Simulation summary

Within r2SCAN+rVV10, P4/nmm SrHBr(001) on P63/mmc MoTe2(0001) is found to have an interfacial work of separation of 0.222 J m⁻², a shortest film–substrate distance of 3.76 Å and an interface dipole of -0.0937 eV.

Within r2SCAN+rVV10, tetragonal NiF2 (100)/tetragonal InGaSb2 (100) [zincblende (110)] is found to have an interfacial work of separation of 0.758 J m⁻², a shortest film–substrate distance of 2.06 Å and an interface dipole of 0.860 eV.

amorphous SiO2/HfO2 with an oxide layer of 50% Ba and 50% W was studied in r2SCAN meta-GGA (remark: a learned potential made the glass), where its added stack thickness Δt equals 3.69 Å and its energy per cation with respect to the bulk crystalline oxide equals -1.15 eV.

the a-Hf0.8Si0.2O2/GaN heterojunction was studied in dielectric-dependent PBE0 (remark: a learned potential made the glass), where its theoretical gate dielectric bandgap equals 6.60 eV.

tetragonal TiAl (110)/hexagonal BaAgP (10-10) was studied in r2SCAN+rVV10, where its shortest film–substrate distance equals 2.37 Å and its interface dipole equals 0.610 eV.

C2/m Pt3Si(11-1) on P-62m Pd2Si(11-21) was studied in r2SCAN+rVV10, where its interfacial work of separation equals 3.29 J m⁻², its shortest film–substrate distance equals 2.34 Å and its contact potential V_c equals 0.307 eV.

the ordered Mn3Ge0.5Si0.5(112) surface (P4/mmm) was studied in r2SCAN meta-GGA, where its work function equals 4.48 eV.

Within HSE06+SOC, the AlP–In0.25Al0.375Ga0.375P heterointerface on a (001) AlAs0.4375P0.5625 substrate is found to have a barrier height for electrons going from AlP to In0.25Al0.375Ga0.375P of 0.413 eV, a barrier height for holes going from AlP to In0.25Al0.375Ga0.375P of -0.322 eV, a theoretical band gap of AlP of 2.08 eV and a theoretical band gap of In0.25Al0.375Ga0.375P of 2.17 eV.

Within r2SCAN+rVV10, W(110) on ZrO2-ended BaZrO3(001) (cubic perovskite structure) (remark: this method failed a lab check: a work of adhesion's change between two substrates) is found to have an interfacial work of separation of 1.66 J m⁻², an adhesion energy W_ad (capped at twice the metal's surface energy) of 1.66 J m⁻² and an equilibrium contact angle of 125 deg.

the Al0.875In0.125N–Ga0.4375Al0.5625N heterointerface on a (0001) GaN substrate was studied in HSE06+SOC (remark: this method failed a lab check: barrier for holes), where its barrier height for holes going from Al0.875In0.125N to Ga0.4375Al0.5625N equals -0.127 eV.

cubic TaN (100)/cubic Ca (100) was studied in r2SCAN+rVV10, where its interfacial work of separation equals 1.39 J m⁻², its shortest film–substrate distance equals 2.38 Å and its contact potential V_c equals 0.249 eV.

mullite-type Bi2Al4O9 (010)/marcasite-type OsSb2 (110) was studied in r2SCAN+rVV10 with HSE06 band edges, where its barrier height for holes going from Bi2Al4O9 to OsSb2 equals -2.31 eV and its barrier height for electrons going from OsSb2 to Bi2Al4O9 equals 0.662 eV.

Within r2SCAN+rVV10, cubic HfRu (110)/tetragonal V3B2 (100), coincidence cell 3 is found to have an interfacial work of separation of 4.71 J m⁻², a shortest film–substrate distance of 2.13 Å and a contact potential V_c of 0.355 eV.

Within r2SCAN+rVV10, fcc Al (111)/cubic K2SiF6 (111) (remark: this method failed a lab check: work of separation) is found to have an interfacial work of separation of 0.225 J m⁻².

Within HSE06+SOC, the GaAs–MgTe0.125S0.875 heterointerface on a (110) MgS substrate is found to have a barrier height for holes going from GaAs to MgTe0.125S0.875 of 1.65 eV, a theoretical band gap of GaAs of 1.31 eV and a theoretical band gap of MgTe0.125S0.875 of 3.44 eV.

Fdd2 PtF4(110) on R-3m Th3N4(0001) was studied in r2SCAN+rVV10, where its interfacial work of separation equals 3.72 J m⁻², its shortest film–substrate distance equals 2.00 Å and its interface dipole equals 2.98 eV.

Within r2SCAN+rVV10, zinc-blende ZnTe (110)/tetragonal CdSiAs2 (101) is found to have an interfacial work of separation of 0.443 J m⁻², a shortest film–substrate distance of 2.35 Å and an interface dipole of 0.0424 eV.

the a-Ga0.6Si0.4O1.03N0.44/GaN heterojunction was studied in r2SCAN with hybrid band edges (remark: a learned potential made the glass), where its ΔE_v (barrier for holes) equals 0.123 eV.

Within HSE06+SOC, Si0.15625Ge0.84375/Si0.28125Ge0.71875 on Si0.625Ge0.375(001) is found to have a barrier height for electrons going from Si0.15625Ge0.84375 to Si0.28125Ge0.71875 of -0.0545 eV, a barrier height for holes going from Si0.15625Ge0.84375 to Si0.28125Ge0.71875 of 0.131 eV, a theoretical band gap of Si0.15625Ge0.84375 of 0.735 eV and a theoretical band gap of Si0.28125Ge0.71875 of 0.811 eV.

I41/amd Sn(100) on F-43m ZnTe(110) was studied in r2SCAN+rVV10, where its shortest film–substrate distance equals 2.75 Å and its interface dipole equals -0.475 eV.

1T-PtTe2 (0001)/trigonal BaZnO2 (10-10) was studied in r2SCAN+rVV10 (remark: this method failed a lab check: work of separation), where its interfacial work of separation equals 0.517 J m⁻².

Within r2SCAN+rVV10 with HSE06 band edges, Pm-3m NdHg(100) on Ima2 Ba2In2O5(100) (remark: this method failed a lab check: a barrier's change between two metals on one substrate; 4f levels left out) is found to have an electron barrier height of -0.239 eV and a hole barrier height of 2.42 eV.

a bilayer with PtSTe on top of ZrSSe was studied in r2SCAN+rVV10 with HSE06 band edges (remark: unreliable, as it has next to no gap; this method failed a lab check: barrier for holes), where its barrier height for holes going from ZrSSe to PtSTe equals -1.11 eV.

a bilayer with PtSeTe on top of ZrSSe was studied in r2SCAN+rVV10 with HSE06 band edges (remark: unreliable, as it has next to no gap), where its barrier height for electrons going from ZrSSe to PtSeTe equals 0.964 eV.

CsCl-type ThTe (110)/tetragonal MnGa (001), coincidence cell 4 was studied in r2SCAN+rVV10, where its interfacial work of separation equals 2.30 J m⁻² and its shortest film–substrate distance equals 2.85 Å.

SrMgAg2 (P63/mmc) was studied in MS2, where its theoretical VBM–CBM gap equals 0.00 eV.

the CuTa/a-HfO2 interface was studied in r2SCAN meta-GGA (remark: a learned potential made the glass; this method failed a lab check: effective work function on HfO₂), where its effective gate work function φ_m,eff equals 3.92 eV.

Na(110) on HfO2(210) (polar orthorhombic hafnia structure) was studied in r2SCAN+rVV10, where its interlayer distance at the interface equals 1.73 Å.

Within r2SCAN+rVV10 with HSE06 band edges, the hexagonal YB2 (11-20)/orthorhombic PdSe2 (001) interface (remark: this method failed a lab check: a barrier's change between two metals on one substrate) is found to have a hole barrier height of 0.283 eV.

Within r2SCAN+rVV10, monoclinic Pt3Si (10-1)/antifluorite Mg2Si (110) (remark: this method failed a lab check: work of separation) is found to have an interfacial work of separation of 2.69 J m⁻².

Within r2SCAN+rVV10 with HSE06 band edges, the AlF3 (01−12)/Os (0001) interface is found to have an electron barrier height of 2.63 eV.

chalcopyrite CuAlTe2 (110)/cubic BaSnO3 (100), coincidence cell 3 was studied in r2SCAN+rVV10, where its interfacial work of separation equals 1.41 J m⁻², its shortest film–substrate distance equals 1.82 Å and its interface dipole equals 1.15 eV.